Task: estimate the DFT (r2SCAN) result for SbB3O6 in C2.
Answer: largest longitudinal component of the piezoelectric stress tensor in any direction 0.91 C/m², maximum longitudinal piezoelectric strain constant 15.2 pC/N, largest shear component of the piezoelectric strain tensor 26.7 pC/N, absolute value of the hydrostatic piezoelectric modulus d<sub>h</sub> 12.5 pC/N, maximum longitudinal piezoelectric voltage coefficient 277 mV m/N and largest electromechanical coupling k_t² 12.2 %

Task: estimate the r2SCAN+rVV10 result for tetragonal ZnIn<sub>2</sub>SnSb<sub>4</sub> in I-42m (at 600 K).
Answer: phonon thermal conductivity (κ<sub>ph</sub>) 4.7 W m⁻¹ K⁻¹, lattice contribution to thermal conductivity in the isotopically pure limit 4.7 W m⁻¹ K⁻¹, phonon thermal conductivity for a grain size of 100 nm 2.5 W m⁻¹ K⁻¹, phonon thermal diffusivity 3.7 mm²/s, C<sub>V</sub>/V 1.25 MJ/(m³ K) and heat-capacity-weighted anharmonic phonon linewidth as a percentage of frequency 2.3

Task: estimate the DFT (r2SCAN) result for monoclinic CsGdMo<sub>2</sub>O<sub>8</sub> in P2/c (at 300 K).
Answer: phonon thermal conductivity (κ<sub>ph</sub>) 1.1 W m⁻¹ K⁻¹, lattice contribution to thermal conductivity in the isotopically pure limit 1.1 W m⁻¹ K⁻¹, phonon thermal conductivity for a grain size of 100 nm 1.0 W m⁻¹ K⁻¹, phonon thermal diffusivity 0.56 mm²/s, C<sub>V</sub>/V 1.92 MJ/(m³ K) and heat-capacity-weighted anharmonic phonon linewidth as a percentage of frequency 3.6

Task: estimate the DFT (r2SCAN) result for BiRhSe in P213.
Answer: F<sub>vib</sub> including zero-point energy at 50 K 27 meV per atom, F<sub>vib</sub> including zero-point energy at 100 K 23 meV per atom, F<sub>vib</sub> including zero-point energy at 200 K 3 meV per atom, F<sub>vib</sub> including zero-point energy at 298 K -29 meV per atom, F<sub>vib</sub> including zero-point energy at 600 K -169 meV per atom and F<sub>vib</sub> including zero-point energy at 1000 K -414 meV per atom

Q: What does DFT (r2SCAN) give for rhombohedral K<sub>2</sub>Ge(IO<sub>3</sub>)<sub>6</sub> in R-3 (at 600 K)?
A: The cutoff frequency for 50% of the phonon heat transport is 38 1/cm and the cutoff frequency for 90% of the phonon heat transport is 200 1/cm.

Task: estimate the DFT (r2SCAN) result for rhombohedral YBiMg<sub>2</sub>O<sub>6</sub> in R3.
Answer: electron–LO-phonon coupling constant α<sub>e</sub> 1.71, electron polaron binding energy E<sub>p</sub> 121 meV, e⁻ polaron eff. mass 0.79 m_0, hole Fröhlich parameter α<sub>h</sub> 6.20 and average LO phonon energy 69 meV

Q: What does hybrid DFT (HSE06) give for Zn4P6N12S in I-43m?
A: The electronic part of the relative permittivity (ε<sub>el</sub>) is 4.05, the index of refraction (n) is 2.01, the n<sub>max</sub> − n<sub>min</sub> is 0.000, the reflectivity below the band gap is 0.113 and the electronic polarizability volume is 32.9 Å³ per formula unit.

Q: What does DFT (r2SCAN) give for cubic Sm<sub>2</sub>Ti<sub>2</sub>O<sub>7</sub> in Fd-3m?
A: The d<sub>NN</sub>(Ti–O) is 1.97 Å and the d<sub>NN</sub>(Sm–O) is 2.22 Å.